compound; system; functional; remark; segregation energy at the most stable site, relative to a substitutional site in bulk WSi2 (negative = favorable segregation) [eV]
molybdenum on W sites in the tetragonal WSi2(110) / Ti-terminated TiN(111) coincidence interface; one solute atom per 0.71 nm², matched at 4:9 surface cells, rotated by 0.2°, TiN strained by 1.2% and 0.4%; RPBE; "not checked against measurements; an idealized interface, with no sites tried inside the TiN"; -0.06